First-principles data

compound, system, theory, remark, result
hydroxylated α-Al2O3(0001) slab carrying 15.3 bridging OH groups per square nanometer of surface, "O atom (in CH3O3S; bonded to S; accepting 2 H bonds from O; one of 2 alike) of the adsorbed product of the step OH* + MeSO3H → O3SMe* + H2O, 0.73 nm⁻² coverage", r2SCAN ΔSCF on r2SCAN+rVV10 geometries, "its lab check passed, but had no case like this; the product may have lower forms", "O 1s core ionization energy (relative to the vacuum level of the surface with no adsorbate, calibrated using one experimental peak) 536.26 eV; O 1s core-level shift with respect to the substrate line 2.02 eV; initial-state part of BE(O 1s) − BE(substrate O 1s) 1.46 eV; O 1s final-state shift vs. the substrate line 0.56 eV"
"silylated SiO2 (α-cristobalite, (101) face) with 2.4 –OSi(CH₃)₃ and 2.4 residual OH per nm²", "O atom (in CH2O2; bonded to H and C; donating an H bond to O) of reacted HCOOH (turned into C2H5O2 (with CH3 from the slab, on Si)), 0.61 nm⁻² coverage", HSE06 ΔSCF on r2SCAN+rVV10 geometries, "its lab check passed, but had no case like this; one of several forms of this termination; other products may be lower", "O 1s core ionization energy (relative to the vacuum level of the surface with no adsorbate, calibrated using one experimental peak) 537.65 eV; O 1s core-level shift with respect to the substrate line 0.42 eV"
non-crystalline HfO2 carrying 6.7 OH per nm² of surface, "surface O atom (bonded to 2 H and Hf; donating 2 H bonds to O; 1.4 Å below the adsorbate-free surface's top heavy atom) beside intact adsorbed CF3COOH, 0.84 nm⁻² coverage", HSE06 ΔSCF on r2SCAN+rVV10 geometries, "its lab check passed, but had no case like this; one small patch, and a learned potential made the glass; at best metastable, as a reacted form is lower; a bond of the surface opens", "O 1s core ionization energy (relative to the vacuum level of the surface with no adsorbate, calibrated using one experimental peak) 537.51 eV; O 1s core-level shift with respect to the substrate line 3.16 eV"
pristine TiN(100), "O atom (bonded to H and C; donating an H bond to N) of intact adsorbed EtCOOH, 0.86 nm⁻² coverage", r2SCAN ΔSCF on r2SCAN+rVV10 geometries, "its lab check passed, but had no case like this; at best metastable, as a reacted form is lower; the hole is probably overscreened in this small cell", binding energy Eb of the oxygen 1s level with respect to the Fermi energy after calibration to one experimental line 533.81 eV